| crystal | space group | case | expt. | functional | remark | threshold energy for strong absorption (10 per micrometer) [eV] | reflectance at 589 nm [%] | RI at 589 nm | k (589 nm) | RI at 193 nm | k (193 nm) |
|---|---|---|---|---|---|---|---|---|---|---|---|
| In2S3 | Cc, no. 9 | - | In2S3 (γ, P-3m1): refractive index 2.84 (300 K, Sb-doped) | PBEsol | - | 2.725 | 24.79 | 2.974 | 0.159 | 1.965 | 1.976 |
| Ga2Al2TeSeS2 | Cm, no. 8 | - | - | r²SCAN+D3(BJ) | - | 2.971 | 23.90 | 2.912 | 0.045 | 1.964 | 2.500 |
| SrBaGeAs2 | P21, no. 4 | - | - | PBEsol | - | 1.218 | 41.33 | 3.683 | 1.783 | 1.266 | 2.008 |
| BaAlGaB2O7 | R3 | - | - | r2SCAN | - | 6.830 | 5.300 | 1.598 | 0.000 | 1.856 | 0.104 |
| CdO | Pm-3n, no. 223 | - | CdO (rock salt): refractive index 2.49 | r2SCAN | - | 2.135 | 13.07 | 1.995 | 0.458 | 1.635 | 0.521 |
| chalcopyrite GaLiSe2 | - | - | - | r2SCAN | - | 3.369 | 19.36 | 2.571 | 0.000 | 2.171 | 1.714 |
| wurtzite SiC | - | H substituting for Si (H_Si), 1 of 24 replaced | - | MGGAC | doubtful | 5.715 | 19.70 | 2.591 | 0.102 | 3.522 | 0.732 |
| SnAg2STe2 | Cmc21, no. 36 | - | - | MS-B86bl | - | 0.833 | 25.86 | 2.797 | 0.821 | 1.548 | 1.813 |